Simulation summary

* bare, unpassivated (-111) surface of the monoclinic polymorph of ZrO2, O atom (bonded to C, and to Zr of the surface; O-C 1.16 Å, O-surface Zr 2.49 Å; one of 2 alike) of intact adsorbed dicobalt hexacarbonyl tert-butylacetylene, surface coverage 0.75 nm⁻²: r2SCAN ΔSCF on r2SCAN+rVV10 geometries (remark: its lab check passed, but had no case like this; at best metastable, as a reacted form is lower) initial-state component of the O 1s binding energy shift with respect to the substrate line 2.43 eV
* hydroxylated α-cristobalite SiO2(101) (single silanols, 4.9 OH/nm²), O atom (in a molecule with no bond to the surface; bonded to C and Sb; accepting an H bond from O; one of 3 alike) of intact adsorbed Sb(OEt)3, surface coverage 0.61 nm⁻²: r2SCAN ΔSCF on r2SCAN+rVV10 geometries (remark: its lab check passed, but had no case like this) initial-state component of the O 1s binding energy shift with respect to the substrate line -0.12 eV
* clean (10-10)-oriented GaN surface, O atom (in HO2; bonded to H and O, and to Ga of the surface; donating an H bond to N) of reacted H2O2 (split into HO2 (on Ga) and H (on N)), surface coverage 1.01 nm⁻²: r2SCAN ΔSCF on r2SCAN+rVV10 geometries (remark: not checked against measurements; other products may be lower) O 1s CLS, initial-state component, relative to O bonded to H and O in H2O2(g) 1.04 eV